First-principles data

Within SG4, trigonal Ca$_2$MgO$_3$ [P$\bar{3}$m1] is found to have a Debye characteristic temperature from elastic data of 687.8 K. Within GGA-PBEsol, tetragonal yttrium orthoniobate [I4$_1$/amd] is found to have a Debye characteristic temperature from elastic data of 412.7 K. Within GGA-PBEsol, GaAl5N3As3 [P3m1] is found to have a Debye characteristic temperature from elastic data of 433.0 K. hexagonal YRuGa [P$\bar{6}$m2] was studied in GGA-PBEsol, where its Debye characteristic temperature from elastic data equals 268.6 K. tetragonal IrPt$_2$Zn [P4/mmm] was studied in GGA-PBEsol, where its Debye characteristic temperature from elastic data equals 309.7 K. Within GGA-PBEsol, tetragonal TaAg$_2$In [P4mm] is found to have a Debye characteristic temperature from elastic data of 254.7 K. Within r²SCAN, monoclinic BaSnHgO$_2$Cl$_2$ [Cm] is found to have a Debye characteristic temperature from elastic data of 189.5 K. hexagonal zirconium(III) nitride [P6$_3$/mmc] was studied in GGA-PBEsol, where its Debye characteristic temperature from elastic data equals 668.7 K. Experiment gives ZrN (B1, Fm-3m) a Debye temperature of 515 K (calorimetric, computed per mole of metal atoms, not per mole of all atoms, low-temperature specific heat). tetragonal Pd$_2$AgAl [P4/mmm] was studied in r²SCAN, where its Debye characteristic temperature from elastic data equals 316.9 K. Within GGA-PBEsol, cubic CaYCuAg [F$\bar{4}$3m] is found to have a Debye characteristic temperature from elastic data of 261.3 K. Within GGA-PBEsol, BaMgSe2 [R3m] is found to have a Debye characteristic temperature from elastic data of 246.5 K. Li2CdSiS3Te [Cm] was studied in PET-MAD-S 1.6 (machine-learned potential), where its Debye characteristic temperature from elastic data equals 272.0 K. LiYTe2 [I41/amd] was studied in HSEsol+SOC, where its Debye characteristic temperature from elastic data equals 245.3 K. monoclinic Ba$_2$CaSnS$_4$ [P2/m] was studied in PET-MAD-S 1.6 (machine-learned potential), where its Debye characteristic temperature from elastic data equals 292.1 K. rhombohedral YNaOS [R$\bar{3}$m] was studied in GGA-PBEsol, where its Debye characteristic temperature from elastic data equals 396.4 K. monoclinic Sn$_2$GePb$_5$ [Pm] was studied in r²SCAN, where its Debye characteristic temperature from elastic data equals 136.2 K. Sr4SnSe5 [R-3m] was studied in GGA-PBEsol, where its Debye characteristic temperature from elastic data equals 258.3 K. Within GGA-PBEsol, rhombohedral ScNbP$_2$ [R$\bar{3}$m] is found to have a Debye characteristic temperature from elastic data of 533.0 K. tetragonal Pt$_2$CuSi [P4/mmm] was studied in GGA-PBEsol, where its Debye characteristic temperature from elastic data equals 242.8 K. Within vdW-DF2, MgCdAl4O8 [F-43m] is found to have a Debye characteristic temperature from elastic data of 638.1 K. Within r²SCAN, hexagonal titanium(II) telluride [P$\bar{6}$m2] is found to have a Debye characteristic temperature from elastic data of 360.0 K. Within MACE-MPA-0 (machine-learned potential), monoclinic Sn$_3$SiGe$_3$C$_3$ [Cm] is found to have a Debye characteristic temperature from elastic data of 279.4 K. tetragonal AgBTe$_2$ [I$\bar{4}$2d] was studied in GGA-PBEsol, where its Debye characteristic temperature from elastic data equals 227.2 K. Within r²SCAN, CoAuIn [Imma] is found to have a Debye characteristic temperature from elastic data of 279.5 K. Within EAM (force field), triclinic Co$_3$Pt$_6$NiPd$_2$ [P$\bar{1}$] is found to have a Debye characteristic temperature from elastic data of 291.0 K. Within rVV10, As2STeSe [P2/m] is found to have a Debye characteristic temperature from elastic data of 241.1 K. Within GGA-PBEsol, tetragonal Sr$_2$WMoO$_8$ [I$\bar{4}$] is found to have a Debye characteristic temperature from elastic data of 332.6 K. Within PBEsol+D3(BJ), BaCa2Bi2 [P-3m1] is found to have a Debye characteristic temperature from elastic data of 170.3 K. orthorhombic ZnPbGeO$_4$ [Pmc2$_1$] was studied in GGA-PBEsol, where its Debye characteristic temperature from elastic data equals 301.5 K. tetragonal LiFeI$_4$ [I$\bar{4}$] was studied in PET-OMat-S (machine-learned potential), where its Debye characteristic temperature from elastic data equals 72.87 K. Within GGA-PBEsol, tetragonal Pd$_2$InAl [P4/mmm] is found to have a Debye characteristic temperature from elastic data of 295.9 K. Within r²SCAN, alpha-anhydrous cadmium sulfate is found to have a Debye characteristic temperature from elastic data of 363.7 K.